Simulation summary

N4 Sc5 Y1 in C2/m
functional: r2SCAN
average bond length from Sc to its 3 closest atoms: 2.219 angstrom
average bond length from Y to its 3 closest atoms: 2.394 angstrom